Calculated properties

Within LAK + defect scattering theory, Ge on Si's site in CoSi2 (space group Fm-3m) (remark: not checked against measurements) is found to have a residual resistivity increase per at.% of defects, dilute limit of 0.155 μΩ cm per at.%.
Within optB88-vdW//rev-vdW-DF2, the decomposition of surface-bound N2H4 to surface-bound NH2NH and hydrogen adatom on Mo(321) (remark: not checked against measurements) is found to have a reaction energy E_rxn, non-interacting separate adsorbates of -1.15 eV.
Mo(C6H6)2 adsorbed on Cu2O(100) with 5.6 bridging OH per 100 Å² (model for the native oxide on copper) (1.43 nm² cell, gas at 10 Pa) was studied in transition-state theory on optB88-vdW//r2SCAN+rVV10 (remark: not checked against measurements; a structure isn't fully relaxed), where its log10 of the fractional coverage of physisorbed or chemisorbed intact molecules in equilibrium with the gas at 250 °C, not counting reactions equals -4.4.
The reaction Ru(tmm)(CO)3 → Ru(tmm)(CO)2* + CO* (Ru(tmm)(CO)3 = tricarbonyl(trimethylenemethane)ruthenium) at a full inhibitor layer of trimethoxy(propyl)silane (bound by Si(nPr)(OMe)3 → SiC6H15O3* + ½ H2; 1.9 per nm²) on bare Ru(0001) (1.57 nm² cell, gas at 10 Pa) was studied in transition-state theory on optB88-vdW//r2SCAN+rVV10 (remark: not checked against measurements; from a constrained structure, not a true saddle; the inhibitors move aside, over an unknown barrier; the top may be a constrained point on the way into the layer; with estimated vibrations), where its log₁₀ of the net reaction rate per surface site (s⁻¹) at 150 °C, side reactions ignored equals -8.4, its log₁₀ of the net reaction rate per surface site (s⁻¹) at 250 °C, side reactions ignored equals -7.1 and its log₁₀ of the net reaction rate per surface site (s⁻¹) at 350 °C, side reactions ignored equals -6.2.
orthorhombic Li4Sr3Sb4 (space group Immm) (r2SCAN structure, axes a < b < c) was studied in DFT-r2SCAN (remark: without dispersion, so weakly bound layers or chains may lie too far apart; its Fermi surface is small, so slight doping could change this greatly), where its a-axis ρ₀λ figure of merit in the constant-mean-free-path approximation equals 216 ×10⁻¹⁶ Ω m², its ρ₀λ product along b (constant mean free path approximation) equals 89.2 ×10⁻¹⁶ Ω m², its product of bulk resistivity and electron mean free path for current along c, with constant mean free path equals 1080 ×10⁻¹⁶ Ω m² and its constant-mean-free-path ρλ (harmonic mean over the three principal axes) equals 179 ×10⁻¹⁶ Ω m².
Br at a vacancy trap on the Ni sublattice of cubic NiAl (space group Pm-3m) (Br next to 8 Al and 6 Ni, including the vacancy's formation, Br taken from HBr with release of H2, removed Ni referred to the pure element) was studied in r2SCAN+rVV10 on rescaled r2SCAN geometries (remark: not checked against measurements), where its solution energy without ZPE correction equals 5.37 eV and its zero-point-corrected dissolution energy (zero-point term from r²SCAN) equals 5.37 eV.
a 0°-aligned InSe bilayer with one layer shifting laterally from AbbA BccB to AbbA CaaC registry (sites lettered from the bottom, anions in capitals) was studied in DFT (LDA) (remark: not checked against measurements; the LDA lacks long-range dispersion), where its binding energy between the layers equals 10.27 meV/Å^2.
the gas-phase dissociative ionization e⁻ + MnCpF → MnCp⁺ + F + 2 e⁻ was studied in B2GP-PLYP-D3(BJ)//ωB97X-D3(BJ) (remark: not checked against measurements), where its thermochemical threshold at 0 K equals 12.18 eV.